Computed values

Within r²SCAN+rVV10, Cs2GeI4 [I4/mmm] is found to have a CBM effective mass of 0.19 m_e.